Formula  System  Functional  Remark  Squared thickness-mode coupling factor k_t² [%]
wz-GaN:Zn,Zr with 25% Zn and 25% Zr as percentages of all cation sites  stress-free, one quasi-random Ga24Zn12Zr12N48 cell  LDA  not checked against measurements  18.8
Y-doped wurtzite GaN with Y on 8.33% of cation sites  stress-free, one quasi-random Ga44Y4N48 cell  HSE06  not checked against measurements  3.6
In-doped wurtzite AlN with In on 33.3% of cation sites  stress-free, one quasi-random Al32In16N48 cell  r2SCAN+rVV10  this method missed its lab check  5.3
wurtzite AlN with Sc on 33.3% of the cation sites, with the dopants confined to every second basal plane  stress-free, Al32Sc16N48 cell  r2SCAN  the same calculation in r2SCAN+rVV10 missed its lab check  12.6
wz-AlN:Ga,Lu with 4.17% Ga and 4.17% Lu as percentages of all cation sites  stress-free, one quasi-random Al44Ga2Lu2N48 cell  HSE06  the same calculation in r2SCAN+rVV10 missed its lab check  7.5
w-GaN with Zn at 18.8% of the metal sites and charge-balancing vacancies at 6.25% of the N sites  stress-free, one quasi-random Ga39Zn9N45 cell  r2SCAN  not checked against measurements  2.0
wurtzite AlN with Be on 18.8% of the cation sites and compensating vacancies on 6.25% of the N sites  stress-free, one quasi-random Al39Be9N45 cell  r2SCAN  the same calculation in r2SCAN+rVV10 missed its lab check  6.4
wurtzite GaN with Sr on 12.5% of the cation sites and Ge on 12.5% of the cation sites  stress-free, one quasi-random Ga36Sr6Ge6N48 cell  HSE06  not checked against measurements  1.4
wurtzite Al0.67Sc0.33N with 2.08% of the anions replaced by As  stress-free, one quasi-random Al32Sc16N47As cell  r2SCAN+rVV10  this method missed its lab check  18.3
wz-ZnO:Li,In with 4.17% Li and 4.17% In as percentages of all cation sites  stress-free, one quasi-random Zn44Li2In2O48 cell  HSE06  not checked against measurements  8.3
wurtzite Al0.75Sc0.25N with compensating vacancies on 4.17% of the cation sites and compensating vacancies on 4.17% of the N sites  stress-free, one quasi-random Al34Sc12N46 cell  LDA  the same calculation in r2SCAN+rVV10 missed its lab check  29.4
wz-AlN:Zn,Hf with 25% Zn and 25% Hf as percentages of all cation sites  stress-free, one quasi-random Al24Zn12Hf12N48 cell  PBEsol  the same calculation in r2SCAN+rVV10 missed its lab check  24.6